First-principles data

Crystal, Functional, Remark, "ΔE_ads at the bottom of the step, from the free atom (negative for exothermic adsorption) [eV]"
"single ruthenium adatom at an A-type step, with its square microfacet, on Co(0001)", RPBE, the same calculation in r2SCAN+rVV10 missed its lab check on metal adatoms, -5.031
individual Ir adatom at the Cu(111) B-step with triangular microfacets, r²SCAN+rVV10, "this method missed its lab check on metal adatoms; the adatom is metastable, as it's lower once it enters or rearranges the surface", -5.578